Calculated properties

Task: estimate the DFT-r2SCAN result for Ga<sub>2</sub>SiSe (space group I-42d).
Answer: hole effective mass (harmonic mean over directions) 0.206 m_e

Q: What does evGW@r2SCAN give for a Rh-on-Ge substitution (Rh<sub>Ge</sub>) in HfGeO<sub>4</sub> (space group C2/c) (1 in 4)?
A: The calculated energy gap between occupied and unoccupied states is 2.355 eV.

Task: estimate the DFT-HSE06 result for Ta<sub>4</sub>ReMo<sub>2</sub>Ir (space group Pmmm).
Answer: calculated band gap 0.00 eV

Task: estimate the MACE-MPA-0 (machine-learned potential) result for Fe<sub>10</sub>CoPd (space group C2/m).
Answer: Voigt–Reuss–Hill shear modulus 86.63 GPa, polycrystalline Young's modulus (Hill) 226.1 GPa, maximum zone-centre phonon frequency ω<sub>max</sub> of the modelled cell 282.8 cm-1, mixing energy relative to Fe<sub>5</sub>Co and Fe<sub>5</sub>Pd in the Cmmm structure 15.06 meV atom⁻¹, Poisson's ratio (Hill) 0.305 and polycrystalline longitudinal sound velocity 6.134 km/s